Simulation summary

When an As-for-O substitution in magnesia (MgO) [Fm-3m, no. 225] (in the q = -1 charge state) is calculated with r²SCAN, the shortest As–Mg distance around As (×6) is 2.29 angstrom and the harmonic arsenic–magnesium stretch constant for the 6 closest magnesium atoms is 10.9 eV/Å².